Formula, Space group, Case, Functional, Frequency of the lowest Γ-point optical mode (negative values denote imaginary frequencies) [1/cm]
Mg4SnSiO8, F-43m, -, optB88-vdW, 160.9
Zn₄Hg₂Se₃Te₃, P3m1, [112̄0]–[0001] shear strain: +6.75%, Stillinger-Weber (force field), 25.10